Computed values

Si(111), with one H on each top Si atom, etch step (*Si)SiH3 + HCl(g) → *SiH + SiH3Cl(g) (HCl breaking the last Si-Si back bond), 1.15 nm² cell
functional: transition-state theory on r2SCAN+rVV10
remark: this method missed its lab check on barriers
lg(r/s⁻¹) per free surface site at 25 °C, starting from the gas at a pressure of 1 Torr: -18.2
lg(r/s⁻¹) per free surface site at 250 °C, starting from the gas at a pressure of 1 Torr: -9.4
lg(r/s⁻¹) per free surface site at 600 °C, starting from the gas at a pressure of 1 Torr: -4.6
log10 of the surface reaction rate constant in s⁻¹ at 25 °C, from the adsorbed state: -11.1

amorphous SiO<sub>2</sub> surface bearing 4.1 OH groups per nm², reaction O-H* + SiH3(NSi2H6) → O-SiH3* + disilazane (first ligand exchange), periodic surface cell, 1.45 nm²
functional: transition-state theory on ωB97M-V//r2SCAN+rVV10 with a CCSD(T) cluster correction
remark: r2SCAN+rVV10 missed its lab check on barriers; one patch of a glass that a learned potential made
log rate (base 10, s⁻¹ per free site) with the gas at 1 Torr as the initial state, at 100 °C: -1.0
log rate (base 10, s⁻¹ per free site) with the gas at 1 Torr as the initial state, at 200 °C: -1.0
log rate (base 10, s⁻¹ per free site) with the gas at 1 Torr as the initial state, at 300 °C: -0.9
log rate (base 10, s⁻¹ per free site) with the gas at 1 Torr as the initial state, at 400 °C: -0.9
log10 of the surface reaction rate constant in s⁻¹, starting from the adsorbed state, at 100 °C: 2.2
log10 of the surface reaction rate constant in s⁻¹, starting from the adsorbed state, at 200 °C: 4.1